DFT results

Compound & Case & Method & Remark & Segregation energy from a substitutional site in bulk NiSi2 (negative if bound) [eV] \\
\hline
Cu in place of Si at the Σ = 5 (310) symmetric tilt grain boundary (tilt axis [001]) in fluorite NiSi2 & substituting for Si 1.8 Å from the boundary plane, one solute atom per 0.92 nm² & r2SCAN & not checked against measurements & 0.40 \\